Ti diffusion along the coincidence interface of Mo(110) with Ta-terminated WC-type TaN(0001), matched at 15:14 surface cells, rotated by 0.4°, TaN strained by 1.4% and -0.7%
functional: r2SCAN meta-GGA
remark: this method missed its lab check; an idealized interface
activation energy including any defect formation (along [-111]): 4.89 eV
activation energy including any defect formation (along [1-12]): 4.50 eV
activation energy in the easiest direction minus the bulk's: -0.06 eV
activation energy in the easiest direction minus the bulk's, plus the segregation energy: 0.06 eV

amorphous 1:2:1 indium-gallium-zinc oxide, H on metal at an O vacancy holding two H (charge +2)
functional: r2SCAN meta-GGA
remark: such values missed their lab check, which had only other elements; a learned potential made the glass; some sites include a lasting rearrangement of the glass
size of the quadrupole coupling C_Q of ²H (mean over 8 sites): 0.059 MHz
size of the quadrupole coupling C_Q of ²H (lowest of 8 sites): 0.034 MHz
size of the quadrupole coupling C_Q of ²H (highest of 8 sites): 0.079 MHz
scatter (1σ) of the size of the quadrupole coupling C_Q of ²H (over 8 sites): 0.016 MHz

ferroelectric LiTaO₃, Fe at an interstitial site
functional: r2SCAN meta-GGA
Bader charge of the Fe atom (defect charge +6): 1.96 e
Bader charge of the Fe atom (defect charge 0): 0.89 e
Bader charge of the Fe atom (defect charge -2): 0.12 e

Al₆Re (Cmcm), at stoichiometry
functional: r²SCAN + transition-state theory with r²SCAN vibrations
remark: this method missed its lab check on diffusion in compounds; a lower path may exist
Arrhenius activation energy at 300 °C of the net-transport (not tracer) diffusivity of whole formula units (along c): 4.35 eV
log10 of the net-transport (not tracer) diffusivity of whole formula units in cm²/s at 100 °C (along c): -55.5
log10 of the net-transport (not tracer) diffusivity of whole formula units in cm²/s at 300 °C (along c): -35.1
log10 of the net-transport (not tracer) diffusivity of whole formula units in cm²/s at 400 °C (along c): -29.4
prefactor of the net-transport (not tracer) diffusivity of whole formula units (along c): 2000 cm²/s
activation volume of the net-transport (not tracer) diffusivity of whole formula units (along c): -1.12 atomic volumes

amorphous InGaZnO4 (cooled at 3 K/ps), O atom (neighbours Ga at 1.87 Å (which has 4 O), In at 2.15 Å (6 O), In at 2.16 Å (4 O); 2.44 Å from the defect) at interstitial H (charge -1; as H on metal; nearest metals Ga at 1.8 Å, In at 1.9 Å, Ga at 2.6 Å, In at 2.8 Å and Zn at 3.5 Å)
functional: LAK on r²SCAN geometries
remark: such values missed their lab check; a learned potential made the glass; usually not the lowest form at this charge; includes a lasting rearrangement of the glass
quadrupole coupling C_Q of ¹⁷O: 3.36 MHz
field-gradient asymmetry η: 0.77

amorphous gallium-zinc oxide (1:2 Ga:Zn), O atom (bonded to 1 Ga and 3 Zn; 2.89 Å from the defect) at interstitial H (charge -1; as H on metal; nearest metals Ga at 1.5 Å, Ga at 2.6 Å, Zn at 2.9 Å, Zn at 3.0 Å and Ga at 3.1 Å)
functional: LAK on r²SCAN geometries
remark: such values missed their lab check; a learned potential made the glass; usually not the lowest form at this charge; includes a lasting rearrangement of the glass
quadrupole coupling C_Q of ¹⁷O: 4.44 MHz

the aqueous equilibrium [SnCl(H2O)3]⁺ + Cl⁻ ⇌ [SnCl2(H2O)] + 2 H2O
functional: ωB97M-V/C-PCM//B3LYP-D4 with no outer waters
remark: the same calculation in ωB97M-V/SMD missed its lab check
log10 of the binding constant at 25 °C: 8.3

monoclinic ZrO₂ (P2₁/c), Ni on the Zr site, charge +2, spin 1, about C1 symmetry, nucleus: Ni with 6 O at 1.84 to 2.00 Å, part of the defect, 1.92 Å from the atom with the most spin
functional: DD-PBE0 on HSE06 geometries
remark: transition-metal guests' couplings missed their lab check; a lower, rearranged state exists; the orbital term is left out, and may be large
axial ⁶¹Ni hyperfine coupling b (A∥ = a + 2b): 0.89 MHz

B4 ZnO, S-N pair (S_O–N_O), +2 charge state, S = 1/2, symmetry close to C1
functional: PBEsol on HSE06 geometries
net spin on all the N atoms: 0.33 electrons
net spin on all the O atoms: 0.19 electrons
net spin on all the S atoms: 0.30 electrons
net spin on all the Zn atoms: 0.17 electrons

bare Ge(111), with adatoms and rest atoms (2×2), etch step Cl2(g) → 2 Cl (each on 1 Ge) (Cl2 breaking its Cl-Cl bond), A_cell = 1.66 nm²
functional: RPBE//r²SCAN+rVV10
remark: not checked against measurements
reaction energy (from the separated reactants to the product): -3.31 eV

interstitial H near the HfSiO₄/Si(001) interface, 0.1 Å into the Si from interface 2, the lower (001) face of Si against HfSiO4, bonded to 1 O at charge +1, bonded to 1 Si at charge -1
functional: HSE06 hybrid DFT
remark: one site in one model; its rebonding leaves an atom further out short of a bond
net spin moment (charge state -1): 0.00 μB
length of the H atom's shortest bond, to Si (charge state -1): 1.532 Å
intrinsic atomic orbital (IAO) charge of the H atom (charge state -1): -0.15 e

adsorbate-free Cu(111), one impact of a neutral 50 eV Ar atom, perpendicular impact on a slab at 0 K, lateral offsets of 1.39 and 1.43 Å from two uppermost Cu atoms, depth positive below the highest host atom and negative above
functional: r²SCAN molecular dynamics
remark: one trajectory, not a mean
kinetic energy of the projectile (at 0.8 fs): 50.03 eV
kinetic energy of the projectile (at 5 fs): 49.96 eV
kinetic energy of the projectile (at 9.2 fs): 49.58 eV
kinetic energy of the projectile (at 13.4 fs): 47.99 eV
kinetic energy of the projectile (at 17.8 fs): 42.16 eV
kinetic energy of the projectile (at 22.7 fs): 26.53 eV